Q: What does AM05 give for a neutral Sn-on-Fe antisite (next to 8 Fe and 3 Sn) in Fe5Sn (space group P-3m1) (36-atom cell) (remark: doubtful)?
A: The total spin magnetic moment of the cell is 65.28 μ_B.

Q: What does HSE12s give for the point defect V_Mn^0 in Li2ScMnSe4 (lithium scandium manganese selenide) (space group P2/m) (periodic cell with 32 atoms)?
A: The total spin magnetic moment of the cell is 9 μ_B and the largest single-site spin moment (m_max) is 4.276 μ_B.

Q: What does r²SCAN give for the point defect Mo_Zn in ZnGa2O4 (zinc gallium oxide) (space group I4_1/amd) (1 out of 4) (remark: doubtful: the moment doesn't fit the electron count, so bands are partly filled on this k-mesh)?
A: The total spin magnetic moment of the cell is 3.708 μ_B and the largest single-site spin moment (m_max) is 2.904 μ_B.

Q: What does r2SCAN+rVV10 give for the point defect Ni_Rh in Sr3InRhO6 (strontium indium rhodium oxide) (space group R-3c) (1 out of 4)?
A: The total spin magnetic moment of the cell is 1 μ_B and the largest single-site spin moment (m_max) is 1.018 μ_B.

Q: What does HSE06 give for the point defect Mn_Ti in intermetallic TiNb2Al2 (space group P4/mbm) (1 out of 6) (remark: doubtful)?
A: The total spin magnetic moment of the cell is 2.887 μ_B.

Q: What does r²SCAN give for the point defect Co_Y^0 in Y2CoNiO6 (yttrium cobalt nickel oxide) (space group R-3) (periodic cell with 40 atoms)?
A: The total spin magnetic moment of the cell is 15.9 μ_B and the largest single-site spin moment (m_max) is 2.867 μ_B.

Task: estimate the HSE06 result for the point defect Sn_Y in M'-type O4TaY (1 out of 4) (remark: doubtful: the k-mesh, or the interpolation on it, may be too coarse).
Answer: total spin magnetic moment of the cell 0.250 μ_B and largest single-site spin moment (m_max) 0.112 μ_B

Task: estimate the r2SCAN+D3(BJ) result for the point defect Ga_Zn (site 2 of 2) in MgCdZnSe3 (magnesium cadmium zinc selenide) (space group P3m1) (1 out of 6) (remark: doubtful: the moment doesn't fit the electron count, so bands are partly filled on this k-mesh).
Answer: total spin magnetic moment of the cell 0.778 μ_B and largest single-site spin moment (m_max) 0.201 μ_B

Task: estimate the r2SCAN+rVV10 result for the point defect Hg_Al in CsCl-type AlFe (dopant: Hg, 25%).
Answer: total spin magnetic moment of the cell 9.196 μ_B and largest single-site spin moment (m_max) 2.509 μ_B

Q: What does r2SCAN+D3(BJ) give for the point defect Sn_Ga in CsGaH4 (cesium gallium hydride) (space group Pnma) (dopant: Sn, 12.5%)?
A: The total spin magnetic moment of the cell is 1 μ_B and the largest single-site spin moment (m_max) is 0.179 μ_B.

Task: estimate the r2SCAN+rVV10 result for the point defect Co_Fe in NaFeO2 (sodium iron oxide) (space group Pc) (1 out of 8).
Answer: total spin magnetic moment of the cell 1 μ_B and largest single-site spin moment (m_max) 3.681 μ_B

Q: What does r²SCAN give for Cs substituting for Ba in BaC2 (space group C2/c) (25% Cs)?
A: The total spin magnetic moment of the cell is 1 μ_B and the largest single-site spin moment (m_max) is 0.079 μ_B.

Task: estimate the GGA-PBEsol result for the point defect Co_Se^0 in C2Co3O10Se2 (space group C2/m) (periodic cell with 34 atoms) (remark: doubtful: the moment doesn't fit the electron count, so bands are partly filled on this k-mesh).
Answer: total spin magnetic moment of the cell 17.12 μ_B and largest single-site spin moment (m_max) 2.504 μ_B

Q: What does MVS give for the point defect Ag_V in cubic HfO7V2 (space group Pa-3) (1 out of 8)?
A: The total spin magnetic moment of the cell is 2 μ_B and the largest single-site spin moment (m_max) is 0.726 μ_B.

Q: What does SCAN+rVV10 give for Hg substituting for B in BN (space group F-43m) (1 in 27)?
A: The total spin magnetic moment of the cell is 1 μ_B and the largest single-site spin moment (m_max) is 0.166 μ_B.

Task: estimate the r2SCAN+rVV10 result for the point defect As_Te (site 3 of 6) in MgCd2Zn3Te6 (magnesium cadmium zinc telluride) (space group Pmm2) (1 out of 12) (remark: doubtful).
Answer: total spin magnetic moment of the cell 0.407 μ_B and largest single-site spin moment (m_max) 0.064 μ_B

Task: estimate the AM05 result for the point defect Cd_In in YSc2InN4 (yttrium scandium indium nitride) (space group Cmmm) (1 out of 6).
Answer: total spin magnetic moment of the cell 0.927 μ_B and largest single-site spin moment (m_max) 0.093 μ_B

Q: What does r2SCAN+D3(BJ) give for the point defect N_S (site 1 of 5) in PtS5Se3Sn3 (space group Pm) (1 out of 10)?
A: The total spin magnetic moment of the cell is 1 μ_B and the largest single-site spin moment (m_max) is 0.757 μ_B.

Q: What does WC give for the point defect Zr_Ti in intermetallic TiWNiCu (space group P4mm) (dopant: Zr, 25%) (remark: doubtful)?
A: The total spin magnetic moment of the cell is 0.735 μ_B and the largest single-site spin moment (m_max) is 0.245 μ_B.

Task: estimate the r²SCAN result for the point defect As_S (site 2 of 3) in a sheet of MoS3SeW (dopant: As, 8.33%) (remark: doubtful).
Answer: total spin magnetic moment of the cell 0.000 μ_B and largest single-site spin moment (m_max) 0.000 μ_B

Task: estimate the CAM-B3LYP result for the point defect V_Ni^0 (site 1 of 3) in Ba6Ni5O15 (barium nickel oxide) (space group R32) (periodic cell with 26 atoms).
Answer: total spin magnetic moment of the cell 2 μ_B

Q: What does PBEsol+SOC give for the point defect Ni_Sb (5-fold site) in stibnite (S3Sb2) (1 out of 16)?
A: The total spin magnetic moment of the cell is 1.002 μ_B, the largest single-site spin moment (m_max) is 0.504 μ_B and the maximum on-site orbital magnetic moment (absolute value) is 0.056 μ_B.

Task: estimate the r²SCAN result for the point defect As_Te (site 6 of 7) in Mo3SeTe7V (space group P3m1) (1 out of 21) (remark: doubtful: the moment doesn't fit the electron count, so bands are partly filled on this k-mesh).
Answer: total spin magnetic moment of the cell 3.058 μ_B and largest single-site spin moment (m_max) 1.150 μ_B

Task: estimate the r²SCAN result for the point defect V_Li^0 in elpasolite-type F6FeK2Li (periodic cell with 40 atoms).
Answer: total spin magnetic moment of the cell 19 μ_B and largest single-site spin moment (m_max) 4.164 μ_B